When the (111) surface of ScRhO3 [Ibca] (against: GaN) is calculated with DFT-r2SCAN, the depth of the valence band maximum below the vacuum level in semilocal DFT is 5.36 eV and the semilocal electron affinity χ = E_vac − E_C is 4.50 eV.
We ran r2SCAN+rVV10 on the (100) surface of Bi2Ti3O9 [Ima2] (remark: from the mean of two faces 1.1 eV apart) and found that its depth of the valence band maximum below the vacuum level in semilocal DFT is 5.64 eV and its semilocal electron affinity χ = E_vac − E_C is 2.99 eV.
We ran r2SCAN+rVV10 on the (0001) surface of ThZnAsN [R-3m] (atoms: as cut) and found that its depth of the valence band maximum below the vacuum level in semilocal DFT is 3.88 eV and its semilocal electron affinity χ = E_vac − E_C is 2.93 eV.
When the (1 0 0) surface of Ba₂IO₄P [P2₁/c] (atoms: as cut) is calculated with r2SCAN+rVV10, the depth of the valence band maximum below the vacuum level in semilocal DFT is 8.01 eV and the semilocal electron affinity χ = E_vac − E_C is 3.08 eV.
We ran r2SCAN+rVV10 on the (1 1 0) surface of rutile F₂Zn and found that its depth of the valence band maximum below the vacuum level in semilocal DFT is 8.95 eV and its semilocal electron affinity χ = E_vac − E_C is 4.73 eV.
When the (1 0 0) surface of B₂O₆Zn₃ [Pnnm] (against: CdTe) is calculated with r2SCAN+rVV10, the depth of the valence band maximum below the vacuum level in semilocal DFT is 5.48 eV and the semilocal electron affinity χ = E_vac − E_C is 2.09 eV.
When the (1 0 0) surface of GaLiO₂ [Pmc2₁] is calculated with r2SCAN+rVV10, the depth of the valence band maximum below the vacuum level in semilocal DFT is 7.75 eV and the semilocal electron affinity χ = E_vac − E_C is 3.97 eV.
We ran r2SCAN+rVV10 on the (1 0 0) surface of anhydrite (CaO₄S) and found that its depth of the valence band maximum below the vacuum level in semilocal DFT is 7.98 eV and its semilocal electron affinity χ = E_vac − E_C is 1.07 eV.
We ran DFT-r2SCAN on the (111) surface of Mg2Hf5O12 [P-1] (against: GaAs) and found that its depth of the valence band maximum below the vacuum level in semilocal DFT is 7.27 eV and its semilocal electron affinity χ = E_vac − E_C is 2.10 eV.
We ran r2SCAN+rVV10 on the (101) surface of LiAlTe2 [I-42d] (atoms: as cut, against: water) (remark: from the mean of two faces 1.6 eV apart) and found that its depth of the valence band maximum below the vacuum level in semilocal DFT is 4.98 eV and its semilocal electron affinity χ = E_vac − E_C is 2.31 eV.
When the (0001) surface of Ga₂O₃ [R-3m] is calculated with r2SCAN+rVV10, the depth of the valence band maximum below the vacuum level in semilocal DFT is 8.68 eV and the semilocal electron affinity χ = E_vac − E_C is 7.24 eV. As measured, Ga2O3 (C2/m) has an electron affinity of 4 eV (approximate).
We ran r2SCAN+rVV10 on the (1 0 0) surface of BaIn₂Se₆Si [I422] (against: water) and found that its depth of the valence band maximum below the vacuum level in semilocal DFT is 6.01 eV and its semilocal electron affinity χ = E_vac − E_C is 3.76 eV.
When the (0001) surface of AlO₄V [R-3] is calculated with r2SCAN+rVV10, the depth of the valence band maximum below the vacuum level in semilocal DFT is 9.31 eV and the semilocal electron affinity χ = E_vac − E_C is 6.12 eV.
When the (1 1 1) surface of GeLiSSe [P-1] (against: water) is calculated with r2SCAN+rVV10, the depth of the valence band maximum below the vacuum level in semilocal DFT is 5.21 eV and the semilocal electron affinity χ = E_vac − E_C is 3.37 eV.
We ran r2SCAN+rVV10 on the (1 0 1) surface of LiO₃W [P2₁/c] (against: TiO2) (remark: about 0.7 eV less on a face of like energy) and found that its depth of the valence band maximum below the vacuum level in semilocal DFT is 5.19 eV and its semilocal electron affinity χ = E_vac − E_C is 4.12 eV.
When the (0001) surface of InS [P-6m2] is calculated with r2SCAN+rVV10, the depth of the valence band maximum below the vacuum level in semilocal DFT is 5.98 eV and the semilocal electron affinity χ = E_vac − E_C is 4.90 eV.
We ran r2SCAN+rVV10 on the (110) surface of MgCdTe2 [I-42d] and found that its depth of the valence band maximum below the vacuum level in semilocal DFT is 5.85 eV and its semilocal electron affinity χ = E_vac − E_C is 3.60 eV.
We ran r2SCAN+rVV10 on the (01-12) surface of BeF₆Ni [R-3] and found that its depth of the valence band maximum below the vacuum level in semilocal DFT is 10.55 eV and its semilocal electron affinity χ = E_vac − E_C is 8.81 eV.
We ran r2SCAN+rVV10 on the (0001) surface of GaO [P-6m2] and found that its depth of the valence band maximum below the vacuum level in semilocal DFT is 7.08 eV and its semilocal electron affinity χ = E_vac − E_C is 5.67 eV.
When the (0 0 1) surface of MoO₇SnTi [P2₁/c] is calculated with r2SCAN+rVV10, the depth of the valence band maximum below the vacuum level in semilocal DFT is 8.49 eV and the semilocal electron affinity χ = E_vac − E_C is 6.65 eV.
We ran r2SCAN+rVV10 on the (100) surface of SrB2O4 [P21/c] and found that its depth of the valence band maximum below the vacuum level in semilocal DFT is 7.42 eV and its semilocal electron affinity χ = E_vac − E_C is 0.41 eV.
When the (0001) surface of CdO₆Sb₂ [P-31m] is calculated with r2SCAN+rVV10, the depth of the valence band maximum below the vacuum level in semilocal DFT is 7.56 eV and the semilocal electron affinity χ = E_vac − E_C is 5.13 eV.
When the (0 1 0) surface of B₂O₇Th₂ [P-1] (against: SiC) is calculated with DFT-r2SCAN, the depth of the valence band maximum below the vacuum level in semilocal DFT is 6.71 eV and the semilocal electron affinity χ = E_vac − E_C is 1.63 eV.
We ran r2SCAN+rVV10 on the (0 0 1) surface of La₂O₂Te [I4/mmm] and found that its depth of the valence band maximum below the vacuum level in semilocal DFT is 6.16 eV and its semilocal electron affinity χ = E_vac − E_C is 3.75 eV.
When the (0 1 0) surface of Cs₂Cu₂O₆SnTi [P2/c] is calculated with r2SCAN+rVV10, the depth of the valence band maximum below the vacuum level in semilocal DFT is 2.29 eV and the semilocal electron affinity χ = E_vac − E_C is 0.83 eV.
We ran r2SCAN+rVV10 on the (0001) surface of CrO₈ReTl [P-3] and found that its depth of the valence band maximum below the vacuum level in semilocal DFT is 9.20 eV and its semilocal electron affinity χ = E_vac − E_C is 6.91 eV.
We ran r2SCAN+rVV10 on the (100) surface of K2CuP [Cmcm] and found that its depth of the valence band maximum below the vacuum level in semilocal DFT is 1.56 eV and its semilocal electron affinity χ = E_vac − E_C is 0.27 eV.
When the (1 0 0) surface of Ca₂Ga₃HfLaO₁₄Si₂ [C2] (against: SiC) is calculated with DFT-r2SCAN, the depth of the valence band maximum below the vacuum level in semilocal DFT is 7.49 eV and the semilocal electron affinity χ = E_vac − E_C is 2.71 eV.
We ran DFT-r2SCAN on the (1 1 0) surface of AlGaMgO₄ [Imma] (against: water) and found that its depth of the valence band maximum below the vacuum level in semilocal DFT is 6.64 eV and its semilocal electron affinity χ = E_vac − E_C is 2.45 eV.
When the (0001) surface of Tl2SnB6O12 [R-3] is calculated with DFT-r2SCAN, the depth of the valence band maximum below the vacuum level in semilocal DFT is 5.99 eV and the semilocal electron affinity χ = E_vac − E_C is 0.96 eV.
When the (0001) surface of GaInS₂Se [P-3m1] is calculated with r2SCAN+rVV10 (remark: about 1.9 eV more on a face of like energy), the depth of the valence band maximum below the vacuum level in semilocal DFT is 5.42 eV and the semilocal electron affinity χ = E_vac − E_C is 3.90 eV.
When the (10-11) surface of B₈Hf₃O₂₄SiSr₄ [R-3] is calculated with r2SCAN+rVV10, the depth of the valence band maximum below the vacuum level in semilocal DFT is 7.24 eV and the semilocal electron affinity χ = E_vac − E_C is 1.62 eV.